{"formula": "SrCoS2O8", "sg": "C2/m", "xc": "LDA+U", "net moment [μB/atom]": 0.2}